Calculations on Sc2NbVO8 (Amm2) with MACE-MPA-0 (machine-learned potential) yield a transverse speed of sound in a polycrystal of 3.259 km/s and an elastic Debye temperature of 447.6 K. Calculations on the N(i)× defect in BaBe2N2 (I4/mcm) (30-atom simulation cell) with mBJ yield a calculated widest gap near the Fermi level of 1.241 eV and a calculated gap between filled and empty levels of 1.241 eV. With DFT (PBEsol), we obtain for a thin (11-20)-oriented layer of Pt2Ag (parent-cubic {110} orientation, thickness of about 12 Å, with replacement of the outermost silver by lithium) a calculated band gap of 0.00 eV. With r2SCAN meta-GGA, we obtain for the Mg(Hf) defect in HfSe3 (P21/m) (with 12.5% magnesium) a calculated widest gap near the Fermi level of 0.333 eV and a calculated gap between filled and empty levels of 0.000 eV. As measured, undoped HfSe3 (ZrSe3 type, P21/m) has an optical gap of 1.02 eV (diffuse reflectance spectroscopy). With DFT (PBEsol), we obtain for a neutral O interstitial in IrMnO4 (I41md) (24-atom cell) a density of states within about 0.4 eV of the Fermi level of 0.402 states/eV per atom, a net spin moment of the cell of 0.094 μB and a largest spin moment on one atom of 2.222 μB. With MS1, we obtain for Y6In2CO (Fm-3m) a density of states within about 0.4 eV of the Fermi level of 0.406 states/eV per atom. With PBEsol0, we obtain for the Vac(O)× defect (next to 2 Fe and 2 Ti) in ferrous pseudobrookite (FeTi2O5) (48-atom simulation cell) (remark: doubtful: differences from other cells or methods may come from unequal k-meshes, smearings or other settings) a net spin moment of the cell of 24 μB. With DFT (PBEsol), we obtain for the Vac(As)× defect in Sc8SiAs3Te4 (R-3m) (32-atom host supercell, chemical potentials taken from the elemental phases) a defect formation energy of 3.86 eV. Calculations on the Vac(N)× defect (site 2 of 4) in ScIn6GaN8 (C2/m) (32-atom host supercell, chemical potentials taken from the elemental phases) with DFT (PBEsol) (remark: doubtful) yield a defect formation energy of 1.31 eV. With HISS, we obtain for the (001) surface of NiTi2O5 (Cmcm) (9.8 Å film) an ionization potential of 7.19 eV. With DFT (PBEsol), we obtain for ZrSnO4 (I-4m2) a calculated smallest direct gap of 3.503 eV. Calculations on YURh4B4C2 (Cmmm) with PBEsol+SOC yield a net moment of 0.09 μB per atom. Calculations on the (001) face of Hf2TiC2 (C2/m) (thickness t = 5.9 Å) with HSE06 hybrid DFT yield a density of states within about 0.2 eV of the Fermi level of 0.329 states/eV per atom. Calculations on the Cd(Sc) defect (site 2 of 2) in Sc3ZrGa12 (P4/mmm) (1 out of 6) with HSE06 hybrid DFT (remark: doubtful) yield a density of states within about 0.4 eV of the Fermi level of 0.310 states/eV per atom. Calculations on Ag7InSn2 (C2/m) with r2SCAN meta-GGA yield a volume of 19.2 Å³ per atom. Calculations on Au6InSb (P-6m2) with HSE06 hybrid DFT yield a calculated band gap of 0.00 eV. With DFT (PBEsol), we obtain for CaLi4AsP (P2/m) (remark: doubtful) a mean electron mass of 0.41 electron masses. With r²SCAN+SOC, we obtain for the Vac(In)× defect in Zr2Pd2Ag2InAl (P-4m2) (32-atom host supercell, chemical potentials taken from the elemental phases) (remark: doubtful: it includes the strain energy of another functional's geometry) a defect formation energy of 2.77 eV. With r2SCAN meta-GGA, we obtain for a neutral Ti vacancy (15-fold site) in Ti10ZnSb5 (C2) (32-atom cell) a mean outward shift of the defect site's first shell of neighbours of 0.013 Å and a largest shift of a host atom of 0.110 Å. With HISS, we obtain for the (001) face of LiPoO2Br (P21/m) (thickness t = 21.5 Å) an electron affinity of 3.69 eV. With DFT-LDA, we obtain for the (001) surface of ZrTiN2 (I41/amd) (8.8 Å film) a density of states within about 0.2 eV of the Fermi level of 0.525 states/eV per atom. With r2SCAN meta-GGA, we obtain for the (010) face of KNaZnO2 (C2/c) (thickness t = 9.6 Å) an ionization potential of 2.52 eV. With HSE06 hybrid DFT, we obtain for the (11-20) surface of KLiMnCl6 (P312) (6.2 Å film) a calculated band gap of 2.52 eV. With DFT (PBEsol), we obtain for the (11-20) face of RuNi2Cu (P-6m2) (thickness t = 3.8 Å) a mean distance to the nearest neighbour of 2.374 Å, a distance between the film's outermost nuclei of 2.399 Å and a shortest distance between two atoms of 2.285 Å.